First-principles data

At the r²SCAN level, a (0001)-oriented LiHg3 surface (#194) shows an E_surf of 0.4 J/m². According to HSE06, CuBSeS (Cc) has a computed direct gap Eg^dir of 2.37 eV and a computed band-gap energy (incl. SOC) of 2.36 eV. At the HSE06 level, ZrSi2O6 (#15) shows a computed direct gap Eg^dir of 6.01 eV, a computed band-gap energy (incl. SOC) of 5.96 eV, a volumetric mass density of 3.37 g/cm3 and an E_compound − E_competing phases of 70 meV/atom. According to r²SCAN, Ni7Pd5 (#12) has an incompressibility of 185 GPa. At the SCAN level, interstitial Na in Sc2O3 (R-3c) shows a ΔV on adding one Na atom of 10.2 Å^3 and a net spin moment change of the simulation cell after inserting one sodium atom of 0.99 Bohr magnetons. At the r²SCAN level, a (10-10)-oriented ScZrN2 surface (#194) shows a WF of 3.3 eV. At the G0W0 with spin-orbit coupling level, BiVO4 (Pbcn) shows a computed Eg of 3.9 eV. According to r²SCAN, a (011)-oriented Y2Ir5B4 surface (#69) has an E_surf of 2.1 J/m². At the r²SCAN level, Ti3TcZn2 (#123) shows an E_f of -0.4 eV atom⁻¹. At the r²SCAN level, ThHfZr2C4 (R3m) shows an E_f of -0.8 eV atom⁻¹. According to DD-r²SCANH, Ra2HoTaO6 (Fm-3m) (remark: 4f levels left out) has a computed Eg of 6.0 eV. According to r²SCAN, Sc4Al3C6 (P63/mmc) has a volumetric mass density of 3.49 g/cm3, an E_compound − E_competing phases of 200 meV/atom, a cohesive energy per atom of 5.96 eV atom⁻¹ and a D(EF) of 0.48 per eV per atom.